Computed values

According to r²SCAN, an added Na atom in Ti2AlC (space group P63/mmc) (having taken the site of one Al, which it pushed off) (remark: a structure wasn't relaxed in its final electronic state) has a magnetic moment of Na of 0.11 μB, a relaxation volume of 19.1 Å³, a shortest Na-Ti distance of 2.90 Å and a shortest Na-Al distance of 3.06 Å.